Calculated properties

- N1 Pt1 V2 (No. 166): r2SCAN meta-GGA 450 nm reflectance 54 %, 550 nm reflectance 67 %, 633 nm reflectance 62 %, 650 nm reflectance 62 %
- P1 Sc2 (No. 62): r2SCAN meta-GGA mean Sc Bader volume 13.7 Å³, mean P Bader volume 28.5 Å³
- Cs2 I4 Pb1 (No. 12): r²SCAN+rVV10 shortest Pb–I bond length 3.22 Å, shortest Cs–I bond length 3.84 Å
- Ga1 La4 O1 Sb1 (No. 63): r²SCAN+rVV10 net magnetization 0.087 T, spin polarization at the Fermi level 32 %
- Ga4 Ni1 Tm1 (No. 63): r2SCAN meta-GGA real relative permittivity (n² − k²) at 633 nm -3.2, imaginary part of the dielectric function at 633 nm 29
- Bi2 Cs3 S6 Sc1 (No. 12): HSE06 hybrid DFT theoretical band-gap energy 2.49 eV
- Ca1 Ga3 Pt1 (No. 107): r2SCAN meta-GGA DOS(E$_F$) (with SOC) 0.37 per eV per atom
- Fe1 Ni2 Pt9 (No. 123): r2SCAN meta-GGA Fe-3d N(E$_F$) per eV per Fe atom 0.56, Ni-3d N(E$_F$) per eV per Ni atom 2.00, Pt-5d N(E$_F$) per eV per Pt atom 0.92
- orthorhombic lanthanum yttrium oxide: r2SCAN meta-GGA bulk modulus 144 GPa
- Fe1 Pt1 V6 (No. 38): r2SCAN meta-GGA Fe spin moment magnitude (with SOC) 2.57 Bohr magnetons, net μ$_{spin}$ (SOC) 1.36 μB per formula unit
- Ba1 Mg2 Rh1 (No. 63): r2SCAN meta-GGA interband contribution to ε$_2$ at 0.5 eV 42, interband contribution to ε$_2$ at 0.75 eV 40, interband contribution to ε$_2$ at 1 eV 22, interband contribution to ε$_2$ at 1.25 eV 20, interband contribution to ε$_2$ at 1.5 eV 22, interband contribution to ε$_2$ at 2 eV 14
- ordered MgHf$_{0.5}$Zr$_{0.5}$ (No. 11): r2SCAN meta-GGA V/N 23.2 Å^3/atom
- Au6 Ga1 Mg5 (No. 71): r2SCAN meta-GGA interband contribution to ε$_2$ at 3 eV 3.7, interband contribution to ε$_2$ at 5 eV 2.9
- In1 Ir1 Mg1 (No. 70): r2SCAN meta-GGA resistivity × MFP, worst axis 41.2 ×10⁻¹⁶ Ω m²
- Br3 Cd1 Hg1 (No. 12): r²SCAN+rVV10 hole eff. mass (11° from ab-plane normal) 0.84 m_e, m$_h$* (11° from a) 2.6 m_e, effective hole mass parallel to b 3.1 m_e
- Mn4 O12 P3 (No. 9): r²SCAN+U 11 component of the elastic stiffness tensor in Voigt notation 126 GPa, 12 component of the elastic stiffness tensor in Voigt notation 71.1 GPa, 13 component of the elastic stiffness tensor in Voigt notation 63.7 GPa, 22 component of the elastic stiffness tensor in Voigt notation 186 GPa, 23 component of the elastic stiffness tensor in Voigt notation 110 GPa, 33 component of the elastic stiffness tensor in Voigt notation 185 GPa